HfSiO4 (I41/amd), C migration by the interstitial mechanism, path: the lowest for long-range travel along one line, charge +4
functional: DFT-r2SCAN
remark: not checked against measurements
migration barrier: 2.13 eV